Simulation summary

Task: estimate the GGA-PBEsol result for FeMn2TiO6 (iron manganese titanium oxide) [R3].
Answer: magnetization M 0.60 μB/atom

Task: estimate the PET-OMat-S (machine-learned potential) result for BSe [F-43m] (remark: doubtful: it includes the strain energy of another functional's geometry).
Answer: E_form 0.89 eV per atom

Task: estimate the GGA-PBEsol result for Ni3CoPd2Ir2Si4 [Fmm2] (shear strain of +0.75% between the [010] and [100] directions).
Answer: calculated band gap Eg 0.00 eV

Task: estimate the rVV10 result for TiSn2NbSe8 [P3m1] (-3% biaxial strain in the (0001) plane).
Answer: electronic density of states near the Fermi level (within about 0.4 eV) 0.364 states/eV per atom, energy relative to the unstrained structure 17.67 meV/atom and direction-averaged in-plane stress σip (positive for tension) -3.989 GPa